Simulation summary

- elementary step cyclo[C(CHC)CCHCHCH]* → cyclo[C(CHC)CCCHCH]* + H* on the Ru(0001) surface: r2SCAN+rVV10//rev-vdW-DF2 (remark: the same calculation in rev-vdW-DF2 missed its lab check) activation barrier from the adsorbed reactant 0.57 eV
- CH2CHCH2(ads) → CH2CHCH(ads) + H(ads) on NiAl(110) with mixed Al/Ni termination: r2SCAN+rVV10//rev-vdW-DF2 (remark: the same calculation in rev-vdW-DF2 missed its lab check) activation barrier from the adsorbed reactant 0.78 eV
- H loss from adsorbed CH2NH2 to give CH2NH* and H* on β-Mo2N(001) with Mo/N termination: RPBE//rev-vdW-DF2 (remark: the program warned about an electronic state) activation barrier from the adsorbed reactant 1.20 eV
- H elimination from adsorbed cyclo[CH(SiH)CHCHCHCH] to adsorbed cyclo[CH(Si)CHCHCHCH] plus adsorbed H on the Si-terminated NiSi2(111) surface: r2SCAN+rVV10//rev-vdW-DF2 (remark: the same calculation in rev-vdW-DF2 missed its lab check) activation barrier from the adsorbed reactant 0.85 eV
- scission of SiFCH3* into SiCH3* and F* on the (011) face of IrSi terminated by Si (axes b < a < c): rev-vdW-DF2 (remark: this method missed its lab check) activation barrier from the adsorbed reactant 0.49 eV
- the reaction Al(N(CH3)2)(CH3)2* → Al(N(CH3)2)(CH3)* + CH3* on Mo(321): r2SCAN+rVV10//rev-vdW-DF2 (remark: the same calculation in rev-vdW-DF2 missed its lab check) activation barrier from the adsorbed reactant 0.08 eV, energy of the transition state relative to the gas-phase reactant -3.35 eV
- surface reaction SiH2I2_ads → SiH2I_ads + I_ads on single-crystal Cu(111): RPBE//rev-vdW-DF2 (remark: an adsorbate has partly split; it probably has a faster way to split) activation barrier from the adsorbed reactant 0.01 eV
- reaction Al(CH3CH(CH2)CH3)I* → Al(CH3CH(CH2)CH3)* + I* on Al-terminated θ-CuAl2(001): optB88-vdW//rev-vdW-DF2 (remark: the same calculation in rev-vdW-DF2 missed its lab check; the top lies below the separated reactants or products) activation barrier from the adsorbed reactant 0.29 eV
- the reaction H2* → 2 H* on Si-terminated hexagonal MoSi2(10-11): rev-vdW-DF2 (remark: this method missed its lab check) activation barrier from the adsorbed reactant 0.70 eV, energy of the transition state relative to the gas-phase reactant 0.64 eV
- the reaction CH3C(C)CH2* → CH3C(C)CH* + H* on Si-terminated TaSi2(10-12): optB88-vdW//rev-vdW-DF2 (remark: the same calculation in rev-vdW-DF2 missed its lab check; the surface itself rearranges) activation barrier from the adsorbed reactant 0.68 eV
- formation of CH3CCH* and an adsorbed hydrogen atom from CH3CCH2* on silicon-terminated C49-type TiSi2(021) (Miller indices for a < c < b): r2SCAN+rVV10//rev-vdW-DF2 (remark: the same calculation in rev-vdW-DF2 missed its lab check) activation barrier from the adsorbed reactant 0.56 eV
- reaction AlCpI2* → AlCpI* + I* on Al-terminated Al3Ta(110): optB88-vdW//rev-vdW-DF2 (remark: the same calculation in rev-vdW-DF2 missed its lab check; the top lies below the separated reactants or products) activation barrier from the adsorbed reactant 0.22 eV, energy of the transition state relative to the gas-phase reactant -2.36 eV
- the reaction CH3OH* → CH3O* + H* on Rh(111) precovered with 9.9 CO per nm², 1.01 nm² cell: r2SCAN+rVV10//rev-vdW-DF2 (remark: the same calculation in rev-vdW-DF2 missed its lab check on clean surfaces' barriers; the barrier may be too high, as the path starts above the reactants' lowest state; the slab's lower magnetic state isn't used) activation barrier from the adsorbed reactant 1.43 eV, reverse activation barrier from the separately adsorbed products 1.09 eV, energy of the transition state relative to the gas-phase reactant 0.44 eV, energy of the transition state less that on the clean surface, both relative to the gas 0.41 eV
- surface reaction CH3C(CH3)NH_ads → CH3C(CH3)N_ads + H_ads on single-crystal W(110): r2SCAN+rVV10//rev-vdW-DF2 (remark: the same calculation in rev-vdW-DF2 missed its lab check) activation barrier from the adsorbed reactant 0.63 eV, energy of the transition state relative to the gas-phase reactant -1.90 eV
- elementary step CCN* + * → C2* + N* on tetragonal WSi2(112) with Si termination: optB88-vdW//rev-vdW-DF2 (remark: the same calculation in rev-vdW-DF2 missed its lab check; a much lower path may exist) activation barrier from the adsorbed reactant 1.64 eV
- C2H6(ads) → C2H5(ads) + H(ads) on TiN(100) with mixed N/Ti termination: rev-vdW-DF2 (remark: this method missed its lab check) activation barrier from the adsorbed reactant 1.45 eV, energy of the transition state relative to the gas-phase reactant 1.19 eV
- surface reaction cyclo[CH(O)CHCHCHCH](a) → CHCHCHCHCHO(a) on the Ni(111) facet: r2SCAN+rVV10//rev-vdW-DF2 (remark: the same calculation in rev-vdW-DF2 missed its lab check) activation barrier from the adsorbed reactant 0.51 eV
- reaction Al(CH3CH(CH2)CH3)2(CH3CH(CH3)O)* → Al(CH3CH(CH2)CH3)(CH3CH(CH3)O)* + CH3CH(CH2)CH3* on Al-terminated γ-TiAl(110): RPBE//rev-vdW-DF2 activation barrier from the adsorbed reactant 0.08 eV, energy of the transition state relative to the gas-phase reactant -0.21 eV
- Cl atom transfer from adsorbed SiClI3 to the Si-terminated NbSi2(10-12) surface, leaving SiI3*: rev-vdW-DF2 (remark: this method missed its lab check; the path may rise further; only an estimate, as no saddle converged) activation barrier from the adsorbed reactant 0.13 eV, energy of the transition state relative to the gas-phase reactant -0.72 eV
- the reaction SiH2Cl* → SiHCl* + H* on Ni/Si-terminated NiSi(111): r2SCAN+rVV10//rev-vdW-DF2 (remark: the same calculation in rev-vdW-DF2 missed its lab check) activation barrier from the adsorbed reactant 0.36 eV
- COOH(ads) → CO2(ads) + H(ads) on CoAl(110) with mixed Al/Co termination: rev-vdW-DF2 (remark: this method missed its lab check) activation barrier from the adsorbed reactant 1.05 eV
- TaNCl2* dissociation into TaCl2* and N* on the N-terminated ε-TaN(10-11) surface: r2SCAN+rVV10//rev-vdW-DF2 (remark: the same calculation in rev-vdW-DF2 missed its lab check; the saddle has no imaginary mode on a rigid slab) activation barrier from the adsorbed reactant 1.77 eV
- surface reaction CH3CHCHC_ads → CH2CHCHC_ads + H_ads on single-crystal Ir(211): rev-vdW-DF2 (remark: this method missed its lab check) activation barrier from the adsorbed reactant 0.52 eV
- elementary step *Hf(NH2)Cl3 → *Hf(HCl)(NH)Cl2 on the Hf/N-terminated (100) surface of HfN: optB88-vdW//rev-vdW-DF2 (remark: the same calculation in rev-vdW-DF2 missed its lab check; the program warned about an electronic state) activation barrier from the adsorbed reactant 3.04 eV
- Cl atom transfer from adsorbed MoOCl to the Si-terminated Mo3Si(110) surface, leaving MoO*: r2SCAN+rVV10//rev-vdW-DF2 (remark: the same calculation in rev-vdW-DF2 missed its lab check) activation barrier from the adsorbed reactant 0.97 eV
- H atom transfer from adsorbed CH2CH to the Si-terminated CoSi2(111) surface, leaving C2H2*: RPBE//rev-vdW-DF2 activation barrier from the adsorbed reactant 1.07 eV
- CH3OH* → CH3* + OH* on Al-terminated Al3Ti(110): optB88-vdW//rev-vdW-DF2 (remark: the same calculation in rev-vdW-DF2 missed its lab check) activation barrier from the adsorbed reactant 1.08 eV, energy of the transition state relative to the gas-phase reactant 0.37 eV
- transfer of N(CH3)2 from adsorbed Al(N(CH3)2)(Me-amd) onto the Al/Ir-terminated IrAl(110) surface to leave adsorbed Al(Me-amd), Me-amd: N,N'-dimethylacetamidinate: RPBE//rev-vdW-DF2 activation barrier from the adsorbed reactant 0.79 eV
- reaction Hf(CH3)2(Cp)* → Hf(CH3)(Cp)* + CH3* on Si-terminated HfSi(210) (axes b < c < a): r2SCAN+rVV10//rev-vdW-DF2 (remark: the same calculation in rev-vdW-DF2 missed its lab check) activation barrier from the adsorbed reactant 0.89 eV
- scission of C2H6* into C2H5* and H* on the (011) face of PtSi terminated by Si (axes b < a < c): optB88-vdW//rev-vdW-DF2 (remark: the same calculation in rev-vdW-DF2 missed its lab check) activation barrier from the adsorbed reactant 1.28 eV, energy of the transition state relative to the gas-phase reactant 0.97 eV
- the reaction Al(C2H5)(acac)* → Al(C2H5)* + acac* on Al/Sc-terminated Al3Sc(111), acac: acetylacetonate: r2SCAN+rVV10//rev-vdW-DF2 (remark: the same calculation in rev-vdW-DF2 missed its lab check; the saddle has no imaginary mode on a rigid slab) activation barrier from the adsorbed reactant 0.56 eV